Calculated properties

near-interface Ge dangling bond with two O and one Ge back-bonds at GeO2 on Ge(001) (model 2), 1.1 Å into the amorphous GeO2 from interface 1, total charge 0, reaction: Ge-H + HF → Ge-F + H2
functional: r2SCAN
remark: one path at one site in one model; not checked against measurements
activation barrier in the forward direction: 1.57 eV
Ea,rev: 1.25 eV
reaction energy: 0.32 eV